First-principles data

Ni_6 on Si(111):CH3, one CH3 per outermost Si atom, lowest-lying isomer found, unreacted with the support; HSE06+D3(BJ)//r²SCAN+rVV10 (remark: the same calculation in r2SCAN+rVV10 missed its lab check; may include a change of the surface itself; an atom lies within the surface; a larger cell may hold a lower, longer shape; rests on an intact structure that is metastable against reacting with the surface; the flat form isn't level); cluster binding energy per atom with respect to atoms in vacuum (> 0 if bound) 2.95 eV; energy to split into supported clusters of 4 and 2 atoms 0.65 eV